First-principles data

low quartz (SiO2); PBE+D2 (remark: doubtful: it includes the strain energy of another functional's geometry); energy per atom referenced to the C2/c structure: -15.33 meV atom⁻¹